Computed values

Within LAK on r2SCAN geometries, a Zn atom (neighbours O at 1.89, 1.93, 1.94 and 2.19 Å; nearest metal Ga at 2.77 Å; 2.83 Å from the defect) at an O vacancy (charge +2; the missing O was bonded to 1 In, 2 Ga and 1 Zn; nearest metals Ga at 2.1 Å, Ga at 2.2 Å, In at 2.5 Å, Zn at 2.8 Å and Ga at 3.7 Å) in a-InGaZnO4 at a low density of 5.53 g/cm³ (remark: such values missed their lab check; a learned potential made the glass) is found to have a ⁶⁷Zn quadrupolar coupling constant C_Q of 33.2 MHz and a quadrupolar asymmetry parameter ηQ of 0.46.